Calculated properties

When the gas-phase dissociation P(NH2)(OtBu)2⁺ → P(NH2)(OtBu)⁺ + OtBu is calculated with ωB97M-V//ωB97X-D3(BJ) (remark: not checked against measurements), the dissociation energy D_0 is 2.32 eV. We ran DD-PBE0 on HSE06 geometries on S on O's site next to S on O's site in alpha-quartz SiO2 (space group P3221) (charge +1, spin 1/2, about C2 symmetry, nucleus: Si with 3 O at 1.59 to 1.60 Å and 1 S at 2.13 Å, 2.13 Å from the atom with the most spin, mean of 2 alike) and found that its spin density integrated over the atom's Voronoi cell is -0.001 electrons. We ran r²SCAN on Hf on Al's site next to N on O's site in θ-Al2O3 (space group C2/m) (in its lowest form at each charge) (remark: not checked against measurements) and found that its Ω_rel at q = 0 is 12.9 Å3, its strain derivative of the formation energy in charge state 0 under tensile biaxial strain in the (001) plane is -276 meV/% and its slope of defect formation energy vs. axial tensile strain, uniaxial stress in the [100] direction, q = 0 is -80 meV/%. When orthorhombic IrSi (space group No. 62) (MnP-type phase, lattice parameters b < a < c, shear deformation in the (001)[010] system with relaxation of the other stresses) is calculated with RPBE, the true stress in shear at 1.4% strain is 1.61 GPa, the true stress in shear at 3.5% strain is 4.01 GPa, the true stress in shear at 7% strain is 7.89 GPa, the true stress in shear at 10.5% strain is 11.4 GPa, the true stress in shear at 12.2% strain is 12.6 GPa and the true stress in shear at 13.1% strain is 12.4 GPa. We ran rev-vdW-DF2//r²SCAN+rVV10 on the reaction O-H* + O-GaMe2* → (O)2GaMe* + CH4 (later ligand exchange; following O-H* + GaMe3 → O-GaMe2* + CH4; the grafted Ga is bonded to two O of the surface) on hydroxylated monoclinic HfO2(001), with 7.6 bridging OH per nm² (1.06 nm² cell) (remark: not checked against measurements; may be largely strain) and found that its reaction energy ΔE with the products at infinite separation is 0.32 eV, its ΔE_rxn to the adsorbed products, prior to product desorption is 0.11 eV and its energy required to desorb the gaseous product is 0.22 eV. We ran r²SCAN+rVV10//rev-vdW-DF2 on Mo((CH3)3CN)2(N(CH3)2)2 adsorbed on Mo(110) precovered with 5.7 CH3 per nm² (A = 1.75 nm²) (remark: the same calculation in rev-vdW-DF2 missed its lab check on clean surfaces) and found that its adsorption energy E_ads (negative = bound) is -0.98 eV. We ran HSE06 on C on O's site in a stack of monoclinic HfO2(001) between Ti3AlC(001) electrodes (9.2 Å from the electrode's outer plane at interface 1, in the monoclinic HfO2, at a site bonded to 3 Hf, 7.5×10¹³ per cm²) (remark: one site in one model; run without spin) and found that its charge state adopted at the electrode's Fermi energy is -2 e, its number of electrons donated to the metal gate by the defect, Bader partitioning is -0.26, its shortest interatomic distance from the C atom to a bonded neighbor, Hf is 2.090 Å and its carbon Bader charge is -1.98 e. We ran r²SCAN on Mg at the coincidence interface between Ir(111) and bcc Ta(110) (solute coverage 1 atom per 0.77 nm², 6:5 coincidence cell, 19.5° rotation, Ta strained 0.8% and -1.3%) (remark: this method missed its lab check; an idealized interface, with no sites tried inside the Ta; the conductor would break within itself first) and found that its Rice-Wang ΔW_sep per solute, solute retained on the cleaved Ta surface (< 0 embrittling) is 0.51 eV and its Δ(2γ_int), solute on the Ta fracture surface is 0.11 J m-2. We ran r²SCAN on near-interface trivalent germanium (two Ge back bonds, one O back bond), GeO2 on Ge(001) (0.9 Å into the Ge from interface 1, total charge 0, reaction: Ge• + HF → Ge-F + H) (remark: one path at one site in one model; a route with other bond changes is lower; an end point may not be fully relaxed; the climb out of an intermediate well exceeds this barrier; more than one step, with one saddle converged; the path dips below its end; not checked against measurements) and found that its energy of the transition state relative to the final state is 0.13 eV. We ran HSE06 (partly with r²SCAN force constants) + T-matrix and Boltzmann transport on O-site Br in wurtzite ZnO (+1 charge state, excluding phonon scattering by free carriers, isotropic average) (remark: the same calculation in r2SCAN missed its lab check on dopants that give free carriers; the defect's scattering is probably a little low) and found that its defect concentration for a 10% reduction in lattice thermal conductivity at 300 K is 1e+19 cm⁻³ and its defect concentration for a 50% reduction in lattice thermal conductivity at 300 K is 2.1e+20 cm⁻³. When CH3CHOH/Ru(0001) with 2.5 acac nm⁻² preadsorbed (1.59 nm² cell, acac: acetylacetonate) is calculated with r²SCAN+rVV10//rev-vdW-DF2 (remark: the same calculation in rev-vdW-DF2 missed its lab check on clean surfaces; the clean surface's cell may differ in width), the coverage-induced change in adsorption energy from the clean surface (positive if weaker) is 0.28 eV. When Ar in an interstitial position in Aurivillius-phase Ta2Bi2SrO9 (space group No. 36) (under the most favourable growth conditions for the dopant, Δμ_Ar = 0 eV relative to the elemental phase) is calculated with r²SCAN with HSE06 band edges (remark: a lower state may be missing; not checked against measurements), the E_f(q = +1, E_F = E_VBM) is 2.42 eV, the E_f(q = 0, E_F = E_VBM) is 4.03 eV and the E_form (E_F at midgap) is 4.03 eV. We ran HSE06 on r²SCAN geometries on an O atom (bonded to 1 Ga and 2 Zn; 2.62 Å from the defect) at interstitial H (charge -1; as H on metal; nearest metals Ga at 1.7 Å, Zn at 1.7 Å, Ga at 2.6 Å, Zn at 2.9 Å and Zn at 3.3 Å) in amorphous ternary oxide containing gallium and zinc in a mole ratio of 1 to 2 (remark: such values missed their lab check; a learned potential made the glass; usually not the lowest form at this charge) and found that its oxygen-17 quadrupolar coupling C_Q is 5.34 MHz. We ran r²SCAN with HSE06 band edges on W-site Sc in monoclinic WO3 (space group No. 14) (remark: less sure for a partly filled d or f shell; a charge may not be stable; the host's gap is unsure) and found that its double donor level (+/2+) above E_v is 0.90 eV, its double donor level (+/2+) below E_c is 2.21 eV, its donor level (0/+) above E_v is 1.02 eV and its donor level (0/+) below E_c is 2.09 eV. We ran r²SCAN on Li on Si's site in ZrSi2 (space group Cmcm) (the lowest of the inequivalent sites) (remark: not checked against measurements) and found that its defect formation energy of dissolved Li, chemical potentials fixed by bulk Li and bulk Si is 0.24 eV. When C2H4 adsorbate on a fluorinated m-ZrO2(-111) slab, 18.0 F atoms/nm² (coverage 0.75 × 10¹⁴ cm⁻², molecular state) is calculated with ωB97M-V//r²SCAN+rVV10 (remark: not checked against measurements; the surface is metastable, as it has a lower form), the adsorption energy (negative if bound) is -0.51 eV. We ran r²SCAN on substitutional N on the Si site at the C-core 30° Shockley partial in cubic SiC (space group No. 216) (Burgers vector 1/6⟨112⟩, line along ⟨110⟩, glide plane (111), core structure: glide set, with its core atoms paired along the line, one defect per 12.3 Å of line) (remark: this method missed its lab check in Si) and found that its binding energy to the dislocation (positive = attractive) at a Fermi level 0.49 eV above the VBM is 0.95 eV and its binding energy to the dislocation (positive = attractive) at a Fermi level 1.72 eV above the VBM is 1.82 eV. We ran HSE06 on Ga-site Ce in monoclinic Ga2O3 (defect with net charge +1 on a six-coordinate (octahedral) Ga site) and found that its on-site spring constant k_min of cerium in the most compliant direction is 16.5 eV/Å², its Ce self-force constant in the principal direction of intermediate stiffness is 23.0 eV/Å² and its on-site force constant of Ce along the stiffest direction is 28.2 eV/Å². When B-site Cr in c-BN (N↑ − N↓ equivalent to 3 μB at q = 0 and 4 μB at q = -1) is calculated with DD-r²SCAN (remark: such values missed their lab check), the structural relaxation energy of the q = 0 state from the atomic positions of the q = -1 state is 0.60 eV, the Huang-Rhys parameter for charge state 0, from the relaxed geometry of charge state -1 is 8.0, the 1D effective phonon energy ħΩ, charge 0, 0/-1 CCD is 64 meV, the structural relaxation energy of the q = -1 state from the atomic positions of the q = 0 state is 0.60 eV, the Huang-Rhys parameter for charge state -1, from the relaxed geometry of charge state 0 is 7.8 and the 1D effective phonon energy ħΩ, charge -1, 0/-1 CCD is 65 meV. When Ta hopping between interstitial positions in hexagonal Ti3SiC2 (space group No. 194) is calculated with r²SCAN, the net atomic charge of Ta from Bader analysis, lowest-energy state is 1.52 e, the Ta magnetic moment in the lowest-energy configuration is 0.02 μB, the defect-induced volume change upon relaxation, lowest-energy state is 16.1 Å3, the minimum Ta-C distance in the ground state is 2.13 Å and the minimum Ta-Si distance in the ground state is 2.70 Å. When Al-site Mg next to Al-site Zr in w-AlN (charge -1, spin 1/2, about Cs symmetry, nucleus: Mg with 4 N at 2.00 to 2.07 Å, part of the defect, 2.94 Å from the atom with the most spin) is calculated with r²SCAN on HSE06 geometries, the ²⁵Mg quadrupolar coupling constant C_Q is 7.66 MHz and the spin density integrated over the atom's Voronoi cell is 0.018 electrons. When a Ga atom (bonded to 4 O; 3.72 Å from the defect) at an O vacancy (charge 0; the missing O was bonded to 3 Ga; nearest metals Ga at 1.4 Å, Ga at 1.5 Å, Ga at 2.8 Å, Ga at 3.4 Å and Ga at 3.6 Å) in amorphous Ga-Zn oxide (Ga:Zn = 2:1) is calculated with HSE06 on r²SCAN geometries (remark: such values missed their lab check; a learned potential made the glass; includes a lasting rearrangement of the glass), the ⁷¹Ga quadrupole coupling constant (C_Q) is 15.2 MHz. When a Zn atom (neighbours O at 1.96, 2.04, 2.04 and 2.50 Å; H at 1.68 Å; nearest metal Zn at 2.94 Å; 1.68 Å from the defect) at an O vacancy holding two H (charge 0; as two H on metals; the missing O was bonded to 2 In and 2 Zn; nearest metals In at 2.0 Å, Zn at 2.1 Å, Zn at 2.2 Å, In at 2.9 Å and Ga at 3.1 Å) in amorphous In-Ga-Zn-O (In:Ga:Zn = 1:1:4) is calculated with HSE06 on r²SCAN geometries (remark: such values missed their lab check; a learned potential made the glass), the ⁶⁷Zn C_Q is -14.9 MHz and the asymmetry parameter of the nuclear quadrupole interaction is 0.30. We ran r²SCAN on a Zn atom (bonded to 4 O; 2.81 Å from the defect) at an O vacancy (charge +2; the missing O was bonded to 4 Zn; nearest metals Zn at 2.2 Å, Zn at 2.4 Å, Zn at 2.5 Å, Zn at 2.8 Å and Zn at 3.5 Å) in amorphous In-Zn oxide (In:Zn = 1:3) (remark: such values missed their lab check; a learned potential made the glass) and found that its ⁶⁷Zn C_Q is 34.7 MHz and its asymmetry parameter of the nuclear quadrupole interaction is 0.53.